| crystal | space group | system | method | remark | shortest N–Nb bond length, q = +3 [Å] | shortest N–Nb bond length, q = +1 [Å] | shortest N–Nb bond length, q = -3 [Å] |
|---|---|---|---|---|---|---|---|
| alpha-NbO<sub>2</sub> | I4<sub>1</sub>/a | N interstitial | DD-RSH-CAM | this charge state isn't settled | 2.07 | 2.05 | 2.06 |